Calculations on Y3In3AlGaN8 (Cm) with LDA yield a mean interatomic distance between yttrium and its 6 nearest neighbouring atoms of 2.346 Å. With r²SCAN, we obtain for Y3ScHfZrO10 (Cm) a mean interatomic distance between yttrium and its 6 nearest neighbouring atoms of 2.263 Å and a mean interatomic distance between scandium and its 6 nearest neighbouring atoms of 2.172 Å. With PBE, we obtain for YInScAlN4 (P2/m) a mean interatomic distance between yttrium and its 6 nearest neighbouring atoms of 2.392 Å and a mean interatomic distance between indium and its 6 nearest neighbouring atoms of 2.333 Å.